Task: estimate the r2SCAN+rVV10 result for Be1 F6 Ni1 in No. 61.
Answer: density 3.15 g/cm3, signed distance to the hull of all other phases (positive above) 24 meV atom⁻¹ and cohesive energy 4.07 eV/atom

Task: estimate the revTPSS result for C7 Sc2 Ti6 in No. 12.
Answer: density 4.50 g/cm3 and DOS at the Fermi level 0.31 per eV per atom

Q: What does DFT (r2SCAN) give for V2MnCo2Si in I41/amd?
A: The density is 6.91 g/cm3, the signed distance to the hull of all other phases (positive above) is 118 meV atom⁻¹, the cohesive energy is 4.74 eV/atom and the DOS at the Fermi level is 0.72 per eV per atom.

As measured, In2S3 (I41/amd) has a density of 4.613 g/cm³ (β, single crystal).
Task: estimate the hybrid DFT (HSE06) result for In2S3 in I41/amd.
Answer: density 4.51 g/cm3 and signed distance to the hull of all other phases (positive above) -40 meV atom⁻¹

Q: What does DFT-PBEsol give for MgPt3In5Te in Fmm2?
A: The density is 10.28 g/cm3, the signed distance to the hull of all other phases (positive above) is 116 meV atom⁻¹ and the DOS at the Fermi level is 0.36 per eV per atom.

Task: estimate the r2SCAN+rVV10 result for In9 Se8 in No. 187.
Answer: density 4.95 g/cm3, signed distance to the hull of all other phases (positive above) 90 meV atom⁻¹, cohesive energy 3.20 eV/atom and DOS at the Fermi level 0.27 per eV per atom

Task: estimate the DFT (r2SCAN) result for As3 In1 O9 in No. 33.
Answer: density 3.70 g/cm3, signed distance to the hull of all other phases (positive above) 31 meV atom⁻¹ and cohesive energy 4.17 eV/atom

Q: What does DFT-PBEsol give for Ge5 K1 Ni5 Sr2 in No. 129?
A: The density is 5.64 g/cm3, the signed distance to the hull of all other phases (positive above) is 27 meV atom⁻¹ and the DOS at the Fermi level is 0.62 per eV per atom.

Task: estimate the r2SCAN+rVV10 result for In4Se3S3 in I41md.
Answer: density 5.08 g/cm3, signed distance to the hull of all other phases (positive above) 17 meV atom⁻¹ and cohesive energy 3.50 eV/atom

Task: estimate the DFT (r2SCAN) result for K3 S15 Sc7 Zr3 in No. 8.
Answer: density 3.10 g/cm3, signed distance to the hull of all other phases (positive above) 53 meV atom⁻¹, cohesive energy 5.30 eV/atom and DOS at the Fermi level 0.25 per eV per atom

Task: estimate the DFT (r2SCAN) result for LaW2O7 in I4/mmm.
Answer: density 8.16 g/cm3, signed distance to the hull of all other phases (positive above) 96 meV atom⁻¹, cohesive energy 6.64 eV/atom and DOS at the Fermi level 0.10 per eV per atom

Task: estimate the r2SCAN+U result for GdZn7Ni11AlO32 in Cm.
Answer: density 5.80 g/cm3 and signed distance to the hull of all other phases (positive above) 100 meV atom⁻¹

Q: What does r2SCAN+rVV10 give for La2Au2In in P4/mbm?
A: The density is 9.94 g/cm3, the signed distance to the hull of all other phases (positive above) is -16 meV atom⁻¹, the cohesive energy is 4.63 eV/atom and the DOS at the Fermi level is 0.67 per eV per atom.

Q: What does r2SCAN+rVV10 give for I1 K1 O6 Ti1 in No. 149?
A: The density is 3.83 g/cm3, the signed distance to the hull of all other phases (positive above) is 17 meV atom⁻¹ and the cohesive energy is 4.41 eV/atom.

Q: What does r2SCAN+rVV10 give for In3 Se1 Te4 in No. 166?
A: The density is 6.63 g/cm3, the signed distance to the hull of all other phases (positive above) is 119 meV atom⁻¹, the cohesive energy is 2.91 eV/atom and the DOS at the Fermi level is 0.61 per eV per atom.

Q: What does DFT (r2SCAN) give for Ga1 La3 Te6 in No. 36?
A: The density is 5.69 g/cm3 and the cohesive energy is 4.31 eV/atom.